Simulation summary

Ag2ZnSnSeS3 (Cm) by r²SCANh -> cell volume per atom 23.7 Å3/atom